The neutral point defect V$_{\mathrm{Si}}$ in Al$_{3}$RhSc$_{2}$Si$_{2}$Y [Amm2] (36-atom host supercell, chemical potentials taken from the elemental phases) was studied in HSE06 (remark: doubtful: it includes the strain energy of another functional's geometry), where its formation energy E$_{f}$ equals 2.7 eV.

The neutral point defect V$_{\mathrm{Sn}}$ in B$_{2}$O$_{6}$RaSn [R-3] (40-atom host supercell, chemical potentials taken from the elemental phases) was studied in HSE06 (remark: doubtful: it includes the strain energy of another functional's geometry), where its formation energy E$_{f}$ equals 13.1 eV.

Within HSE06, the neutral point defect Co$_{\mathrm{i}}$ in CoIn$_{5}$Yb [P4/mmm] (28-atom host supercell, chemical potentials taken from the elemental phases) (remark: doubtful: it includes the strain energy of another functional's geometry) is found to have a formation energy E$_{f}$ of -0.6 eV.

Within r2SCAN, the neutral point defect V$_{\mathrm{Cd}}$ (site 4 of 4) in Cd$_{4}$S$_{5}$SeZn$_{2}$ [P3m1] (36-atom host supercell, chemical potentials taken from the elemental phases) is found to have a formation energy E$_{f}$ of 4.2 eV.

The neutral point defect V$_{\mathrm{Pt}}$ (site 3 of 5) in MnPt$_{12}$Ti$_{3}$ [P4/mmm] (32-atom host supercell, chemical potentials taken from the elemental phases) was studied in GAM (remark: doubtful: it includes the strain energy of another functional's geometry), where its formation energy E$_{f}$ equals 2.3 eV.

The neutral point defect V$_{\mathrm{Sn}}$ (4-fold site) in Ir$_{4}$La$_{2}$SbSn$_{3}$ [P-4m2] (30-atom host supercell, chemical potentials taken from the elemental phases) was studied in HSE06 (remark: doubtful: it includes the strain energy of another functional's geometry), where its formation energy E$_{f}$ equals 2.5 eV.

Within PET-MAD-S 1.6 (machine-learned potential), the neutral point defect v$_{\mathrm{C}}$ (site 1 of 2) in C$_{2}$N$_{3}$VZr$_{4}$ [Imm2] (30-atom host supercell, chemical potentials taken from the elemental phases) is found to have a formation energy E$_{f}$ of 1.3 eV.

The neutral point defect V$_{\mathrm{Te}}$ (site 3 of 7) in ordered GeSb$_{2}$S$_{0.5}$Te$_{3.5}$ [Cm] (42-atom host supercell, chemical potentials taken from the elemental phases) was studied in HSE06 (remark: doubtful: it includes the strain energy of another functional's geometry), where its formation energy E$_{f}$ equals 0.9 eV.

The neutral point defect H$_{\mathrm{i}}$ in Al$_{3}$Au$_{4}$ [I4/mmm] (35-atom host supercell, chemical potentials taken from the elemental phases) was studied in r2SCAN+SOC (remark: doubtful: it includes the strain energy of another functional's geometry), where its formation energy E$_{f}$ equals 1.0 eV.

Within r2SCAN+SOC, the neutral point defect Se$_{\mathrm{Te}}$ in ordered PbS$_{0.25}$Se$_{0.5}$Te$_{0.25}$ [R3m] (32-atom host supercell, chemical potentials taken from the elemental phases) (remark: doubtful: it includes the strain energy of another functional's geometry) is found to have a formation energy E$_{f}$ of -0.3 eV.

The neutral point defect V$_{\mathrm{Mo}}$ in ordered W$_{0.875}$Mo$_{0.125}$ [R-3m] (Mo-rich limit, 32-atom supercell) was studied in r2SCAN (remark: doubtful), where its formation energy E$_{f}$ equals 3.4 eV.

The neutral point defect V$_{\mathrm{Al}}$ (next to 12 Al) in Al$_{7}$Ni [Fm-3m] (Al-rich limit, 64-atom supercell) was studied in BEEF-vdW, where its formation energy E$_{f}$ equals 0.6 eV.

The neutral point defect La$_{\mathrm{Pd}}$ (site 3 of 4) in Hf$_{2}$LaPd$_{9}$ [P4/mmm] (24-atom host supercell, chemical potentials taken from the elemental phases) was studied in MACE-MPA-0 (machine-learned potential), where its formation energy E$_{f}$ equals 3.7 eV.

Within LDA, a neutral Ba vacancy (site 3 of 3) in Ba4SeTe3 [Pmmm] (32-atom cell, from the pure elements) (remark: doubtful: it includes the strain energy of another functional's geometry) is found to have a formation energy E$_{f}$ of 6.4 eV.

The neutral point defect V$_{\mathrm{Hg}}$ (site 1 of 2) in Cd$_{5}$Hg$_{2}$Te$_{7}$ [Cm] (42-atom host supercell, chemical potentials taken from the elemental phases) was studied in vdW-DF-cx (remark: doubtful: it includes the strain energy of another functional's geometry), where its formation energy E$_{f}$ equals 1.6 eV.

The neutral point defect V$_{\mathrm{O}}$ (next to 2 Ca and 2 Sn) in CaO$_{3}$Sn [P2$_{1}$/c] (40-atom host supercell, chemical potentials taken from the elemental phases) was studied in MACE-MPA-0 (machine-learned potential), where its formation energy E$_{f}$ equals 4.6 eV.